{"formula": "indium gallium antimonide (In₂GaSb₃)", "sg": "P3m1", "case": "(11-20) face, film thickness 6.8 Å", "xc": "AM05", "calculated bandgap [eV]": 0.26}
{"formula": "alpha-MoSi2", "sg": "I4/mmm", "case": "(001) surface, 15.7 Å film", "xc": "r2SCAN", "vacuum work function [eV]": 4.60, "experiment": "MoSi2 (I4/mmm): work function 4.73 eV"}
{"formula": "thortveitite-type In₂Si₂O₇", "case": "O-site N (site 2 of 3), N doping level: 4.76%", "xc": "PBE+D3", "net magnetic moment of the simulation cell (spin only) [μ_B]": 1, "largest atomic spin magnetic moment [μ_B]": 0.745}
{"formula": "Ti₂CN(010) surface", "sg": "C2/m", "case": "film thickness 7.5 Å", "xc": "r2SCAN", "calculated bandgap [eV]": 0.00}
{"formula": "Zr₄CN₃", "sg": "Pm-3m", "xc": "MACE-MPA-0 (machine-learned potential)", "elastic Debye temperature θD [K]": 674.2}
{"formula": "magnesium cadmium zinc oxide (MgCdZnO₃)", "sg": "P2₁/m", "xc": "r2SCAN", "average electron effective mass [m0]": 0.23}
{"formula": "PbSnSe2", "sg": "P1", "case": "neutral Se vacancy (site 4 of 6), 24-atom cell, from the pure elements", "xc": "PBE", "remark": "doubtful: it includes the strain energy of another functional's geometry", "energy of formation [eV]": 1.93}
{"formula": "Al₂PAs", "sg": "P3m1", "xc": "PBE", "cell volume per atom [Å3/atom]": 22.1}
{"formula": "RuCuAl₄ intermetallic", "sg": "R-3m", "case": "neutral Ru vacancy, pure-element reservoirs, 24-atom supercell", "xc": "rev-vdW-DF2", "remark": "doubtful: it includes the strain energy of another functional's geometry", "energy of formation [eV]": 1.45}
{"formula": "aluminum selenide (AlSe)", "sg": "C2/m", "case": "two-dimensional structure, 1-layer", "xc": "r²SCAN+D4", "ionization energy [eV]": 5.31}
{"formula": "Ti2HfCN2", "sg": "P3m1", "case": "Nb substituting for Hf, 1 in 4", "xc": "PBEsol", "substitutional energy [eV]": 0.97}
{"formula": "gallium selenide (GaSe)", "case": "neutral Se-on-Ga antisite defect in a sheet, 36-atom supercell", "xc": "PBEsol", "net magnetic moment of the simulation cell (spin only) [μ_B]": 1, "largest atomic spin magnetic moment [μ_B]": 0.167}
{"formula": "LaGe2TaO8", "sg": "I-4m2", "xc": "r²SCAN+D3(BJ)-ATM", "cell volume per atom [Å3/atom]": 12.6}
{"formula": "La2AgCuSi2", "sg": "P-6m2", "case": "In substituting for Ag, 1 in 4", "xc": "PBEsol", "density of states N(E) averaged over approximately EF ± 0.4 eV [states/eV per atom]": 0.676}
{"formula": "indium nitride (InN)", "sg": "F-43m", "case": "neutral interstitial Cu, nitrogen-rich, 32 atoms/cell", "xc": "revTPSS", "remark": "doubtful: it includes the strain energy of another functional's geometry", "energy of formation [eV]": 2.29}
{"formula": "TaNb3N4", "sg": "Imm2", "case": "(100) surface, 4.4 Å film", "xc": "PBEsol", "mean nearest-neighbour (NN) spacing [Å]": 2.025, "separation of the film's two opposite outermost atomic planes [Å]": 2.931, "minimum distance between any two atoms [Å]": 1.977}
{"formula": "HfZrO4", "sg": "I-4m2", "case": "(100) surface, 6.0 Å film", "xc": "vdW-DF-C09", "calculated bandgap [eV]": 3.51}
{"formula": "CdI2-type MnI₂", "case": "two-dimensional structure, 3 ML", "xc": "WC", "remark": "not the ground state", "largest atomic spin magnetic moment [μ_B]": 4.479}
{"formula": "WMoS₂Se₂", "sg": "P3m1", "case": "W-site Cr, sublattice concentration 1/4", "xc": "PBE+D3(BJ)", "remark": "doubtful", "cell parameter a [Å]": 3.202, "c lattice constant [Å]": 12.41, "mean dopant–neighbour distance over the 6 closest atoms [Å]": 2.393, "relative change in volume per atom [%]": -1.051}
{"formula": "strontium copper oxide (Sr₂CuO₃)", "sg": "Immm", "case": "neutral O vacancy (next to 1 Cu), pure-element reservoirs, 30-atom supercell", "xc": "MACE-MPA-0 (machine-learned potential)", "energy of formation [eV]": 3.67}
{"formula": "scandium gallium oxide (ScGaO₃)", "sg": "R32", "xc": "PBEsol", "cell volume per atom [Å3/atom]": 10.6}
{"formula": "hafnium titanium oxide (HfTiO₄)", "sg": "Pc", "case": "neutral O vacancy (next to 2 Hf and 2 Ti), pure-element reservoirs, 24-atom supercell", "xc": "r2SCAN", "remark": "doubtful: a label or description may not fit the structure that was computed", "energy of formation [eV]": 6.07}
{"formula": "GeSi2N4", "sg": "P21/m", "case": "(010) surface, 7.4 Å film", "xc": "PBE", "ionization energy [eV]": 5.82}
{"formula": "SbP", "sg": "P2₁", "xc": "PBE+D3(BJ)", "cell volume per atom [Å3/atom]": 22.9}